formula  space group  case  functional  result  measured
Nb5Mo3  P4/mmm  under 6 GPa  DFT-PBEsol  lowest q = 0 optical phonon frequency ν_opt (minus sign if imaginary) 61.59 cm^-1  -
SrCaBr2  R-3m  +1.5% [1-100] uniaxial strain  DFT-r2SCAN  lowest q = 0 optical phonon frequency ν_opt (minus sign if imaginary) 40.46 cm^-1  -
Hf2ZnN  R-3m  -1.2% biaxial strain in the (0001) plane  DFT-r2SCAN  lowest q = 0 optical phonon frequency ν_opt (minus sign if imaginary) 113.0 cm^-1  -
CoPtGe  F-43m  on the lattice of RhPtGe  DFT-r2SCAN  lowest q = 0 optical phonon frequency ν_opt (minus sign if imaginary) 151.2 cm^-1  -
TiNbMoAl  P4mm  -  DFT-PBEsol  lowest q = 0 optical phonon frequency ν_opt (minus sign if imaginary) 156.8 cm^-1  -
LaIrAl5  P4/mmm  -  DFT-PBEsol  lowest q = 0 optical phonon frequency ν_opt (minus sign if imaginary) 118.8 cm^-1; ρ_ab (phonon-limited, 300 K) 10.40 micro-ohm cm; c-axis ρ_e-ph at 300 K 29.08 micro-ohm cm; e-ph coupling constant 0.243; electron mean free path at 300 K 14.28 nm  -
Cu2HgGeS2Te2  C2  -2% biaxial strain in the (010) plane  DFT-r2SCAN  lowest q = 0 optical phonon frequency ν_opt (minus sign if imaginary) 36.60 cm^-1  -
Ag2Ga2S3Te  C2  -0.75% isotropic strain within the (010) plane  PET-OMat-S (machine-learned potential)  lowest q = 0 optical phonon frequency ν_opt (minus sign if imaginary) 26.61 cm^-1  -
MgLa2SiO6  R-3  -  DFT-r2SCAN  lowest q = 0 optical phonon frequency ν_opt (minus sign if imaginary) 45.23 cm^-1; orientationally averaged electronic relative permittivity ε_r,∞ 4.362; direction-averaged n(0) 2.089; double refraction (n_e − n_o) -0.017  -
Ga3Al3P2Sb4  P3m1  -  DFT-r2SCAN  lowest q = 0 optical phonon frequency ν_opt (minus sign if imaginary) 34.71 cm^-1  -
MgLa2SnO6  R-3  +1.6% [0001] uniaxial strain  HISS  lowest q = 0 optical phonon frequency ν_opt (minus sign if imaginary) -56.52 cm^-1  -
Ag2Ni3As  R-3m  -  DFT-PBEsol  lowest q = 0 optical phonon frequency ν_opt (minus sign if imaginary) 83.35 cm^-1; ρ_ab (phonon-limited, 300 K) 25.23 micro-ohm cm; c-axis ρ_e-ph at 300 K 22.25 micro-ohm cm; e-ph coupling constant 0.288; electron mean free path at 300 K 5.759 nm  -
BeAg2GeTe3Se  P1  -1.5% biaxial strain in the (001) plane  DFT-PBEsol  lowest q = 0 optical phonon frequency ν_opt (minus sign if imaginary) 28.08 cm^-1  -
MoZn2Al  P4/mmm  -  PET-OMAD-S (machine-learned potential)  lowest q = 0 optical phonon frequency ν_opt (minus sign if imaginary) 170.6 cm^-1  -
IrCd2  Fm-3m  -  vdW-DF-C09  lowest q = 0 optical phonon frequency ν_opt (minus sign if imaginary) 147.0 cm^-1  -
Sn2HfSiO8  Cmm2  -  DFT-r2SCAN  lowest q = 0 optical phonon frequency ν_opt (minus sign if imaginary) 100.3 cm^-1; average κ_L at 300 K 20.13 W/(m K); isotropic average of the lattice thermal conductivity tensor at 300 K in the absence of isotopic disorder 20.55 W/(m K)  -
Hf2GaO  P6_3/mmc  -  DFT-r2SCAN  lowest q = 0 optical phonon frequency ν_opt (minus sign if imaginary) 58.38 cm^-1  -
Zr2S  P-3m1  -  DFT-PBEsol  lowest q = 0 optical phonon frequency ν_opt (minus sign if imaginary) 130.0 cm^-1  -
Ag2GeS3  Cmc2_1  -  SevenNet-0 (machine-learned potential)  lowest q = 0 optical phonon frequency ν_opt (minus sign if imaginary) 29.74 cm^-1  -
CdI2-type titanium ditelluride  -  -  rVV10  lowest q = 0 optical phonon frequency ν_opt (minus sign if imaginary) 95.00 cm^-1  -
CaSb2S4  R-3m  -  SevenNet-l3i5+D3(BJ) (machine-learned potential)  lowest q = 0 optical phonon frequency ν_opt (minus sign if imaginary) 34.78 cm^-1  -
Hg2MgZn3S6  Cm  -  PET-OMat-S (machine-learned potential)  lowest q = 0 optical phonon frequency ν_opt (minus sign if imaginary) 23.78 cm^-1  -
Rh5Cd  P4/mmm  -1.2% [110] uniaxial strain  DFT-PBEsol  lowest q = 0 optical phonon frequency ν_opt (minus sign if imaginary) 81.73 cm^-1  -
CuAu-I GaAlAs2  -  under 4 GPa  DFT-r2SCAN  lowest q = 0 optical phonon frequency ν_opt (minus sign if imaginary) 88.54 cm^-1; average κ_L at 300 K 49.46 W/(m K); 300 K lattice thermal conductivity (LTC) transverse to the c axis 51.06 W/(m K); isotropic average of the lattice thermal conductivity tensor at 300 K in the absence of isotopic disorder 50.30 W/(m K)  Al0.5Ga0.5As (alloy, F-43m) at ambient pressure: thermal conductivity 11 W/(m K) (alloy)
MgHg3S2Se2  R3m  -  SG4  lowest q = 0 optical phonon frequency ν_opt (minus sign if imaginary) 19.42 cm^-1  -
InGaAt6  C2  -  PET-MAD-S 1.6+D3(BJ) (machine-learned potential)  lowest q = 0 optical phonon frequency ν_opt (minus sign if imaginary) 31.85 cm^-1  -
Hf3C2N  P-3m1  [0001], [1-100] shear strain component = +5.4%  DFT-PBEsol  lowest q = 0 optical phonon frequency ν_opt (minus sign if imaginary) 101.1 cm^-1  -
Al4P2BiSb  P-4m2  -  DFT-PBEsol  lowest q = 0 optical phonon frequency ν_opt (minus sign if imaginary) 45.61 cm^-1  -
ZnHfN2  I-42d  -  r²SCAN+D3(BJ)  lowest q = 0 optical phonon frequency ν_opt (minus sign if imaginary) 135.7 cm^-1; orientationally averaged electronic relative permittivity ε_r,∞ 6.279; direction-averaged n(0) 2.506; double refraction (n_e − n_o) 0.061  -
Sc2In2O  R-3m  -  MACE-MPA-0 (machine-learned potential)  lowest q = 0 optical phonon frequency ν_opt (minus sign if imaginary) 40.82 cm^-1  -
ScAuS2  P3m1  -  optB88-vdW  lowest q = 0 optical phonon frequency ν_opt (minus sign if imaginary) -73.32 cm^-1  -
GaAlP2  R3m  -0.75% isotropic strain within the (0001) plane  DFT-PBEsol  lowest q = 0 optical phonon frequency ν_opt (minus sign if imaginary) 89.05 cm^-1  -